Simulation summary

Crystal & Symmetry & Theory & Re(ε) at 633 nm & Imaginary part of the relative permittivity at 633 nm \\
\hline
Ag4InP10 & R3m & r2SCAN & 12 & 5.7 \\
Cr$_{7}$Ta$_{6}$ & #166 & r2SCAN & 8.5 & 41 \\
Cu5Au2Ga2 & P-1 & r2SCAN & -14 & 19 \\
Cu$_{5}$As$_{2}$ & #72 & r2SCAN & 8.8 & 15 \\
Fe2Rh5Pd & I4/mmm & r2SCAN & -21 & 42 \\
Zn$_{2}$La$_{2}$Ge$_{3}$ & #63 & r2SCAN & 2.5 & 19 \\
Al$_{5}$NiCa & #123 & r2SCAN & -1.2 & 27 \\
AuNiY$_{2}$C & #123 & r2SCAN & -1.6 & 13 \\
ordered LaRh$_{2}$Sn$_{0.5}$Ge$_{1.5}$ & #115 & r2SCAN & -0.98 & 15 \\
Al$_{2}$IrNiCo$_{2}$Mn$_{2}$ & #115 & r2SCAN & 12 & 19 \\
Au$_{2}$Cs$_{3}$I$_{7}$ & #139 & r2SCAN+rVV10 & 0.65 & 3.6 \\
Pd3Ga2 & I4/mmm & r2SCAN & -7.9 & 7.3 \\